First-principles data

r²SCAN gives cubic GaV4S8 a formation energy of -1.14 eV per atom. r²SCAN gives V3O7 (trivanadium heptaoxide) (C2/c, no. 15) a formation energy of -2.49 eV per atom. r²SCAN gives SrLa3SbSe4 (P4/nmm, no. 129) a formation energy of -2.10 eV per atom. r2SCAN+rVV10 predicts that CrFe3As3 (Cc, no. 9) has a formation energy of 0.05 eV per atom. r2SCAN+rVV10 predicts that Sn3NbTe5 (I-4, no. 82) has a formation energy of -0.25 eV per atom. r2SCAN+rVV10 gives Sc2MgGeP4 (Pm, no. 6) a formation energy of -1.00 eV per atom. r²SCAN predicts that BeGa2GeN4 (Pna21) has a formation energy of -0.69 eV per atom. r²SCAN predicts that ZrB2P2 (P-6m2, no. 187) has a formation energy of -0.32 eV per atom. r2SCAN+rVV10 predicts that Bi4O2(SO4)S3 (Cm) has a formation energy of -1.09 eV per atom. r²SCAN gives FeBe3 (Pm-3m) (no spin) a formation energy of -0.01 eV per atom. r2SCAN+rVV10 gives HfInBiSe (C2/c, no. 15) a formation energy of -0.66 eV per atom. r²SCAN predicts that Ti15FeC15N (R-3m) has a formation energy of -0.93 eV per atom. PBEsol gives SrMg2Fe2Cu2P4 (I4mm, no. 107) a formation energy of -0.65 eV per atom. r²SCAN predicts that LiIr2B (P4/mmm, no. 123) has a formation energy of 0.08 eV per atom. r²SCAN gives LuMgFe4Si4 (P4/mmm) a formation energy of -0.34 eV per atom. r²SCAN gives NaAgSn2F10·2H2O (C2/m) a formation energy of -2.07 eV per atom. r²SCAN gives Ti8MnB18 (R-3m, no. 166) a formation energy of -1.01 eV per atom. r²SCAN gives Ti2RuO (C2/m, no. 12) a formation energy of -1.75 eV per atom. r2SCAN+rVV10 gives InNbTe3 (P3, no. 143) a formation energy of -0.49 eV per atom. r²SCAN predicts that GaCr2TiN2 (P6_3/mmc, no. 194) has a formation energy of -0.94 eV per atom. r²SCAN gives Ca4ZrO6 (R-3c) (no spin) a formation energy of -3.25 eV per atom. r2SCAN+rVV10 predicts that V3PdSb3 (P3, no. 143) has a formation energy of -0.24 eV per atom. HSE06 predicts that HgMnTe (P4/nmm) has a formation energy of -0.46 eV per atom. r²SCAN predicts that LaTa5N4 (Pmmm) has a formation energy of -1.08 eV per atom. r²SCAN predicts that Pd3AgH4 (Fm-3m, no. 225) has a formation energy of -0.05 eV per atom. r²SCAN predicts that Sc3Si5 (Fdd2) (no spin) has a formation energy of -0.62 eV per atom. In the lab, Sc3Si5 (AlB2 type, P6/mmm) shows a formation enthalpy of -569 kJ/mol (298 K). r²SCAN predicts that YNbO3 (P-1, no. 2) has a formation energy of -3.06 eV per atom. r²SCAN predicts that YAlB4 (Pbam, no. 55) has a formation energy of -0.54 eV per atom. r²SCAN gives CaZnSiP2Te (R3m, no. 160) a formation energy of -0.55 eV per atom. r²SCAN gives NbMoO2 (Cmc2_1, no. 36) a formation energy of -1.99 eV per atom. r²SCAN gives BaBeB4O8 (P6_3mc, no. 186) a formation energy of -2.74 eV per atom. r²SCAN predicts that GeNb2O5 (P-1) has a formation energy of -2.24 eV per atom.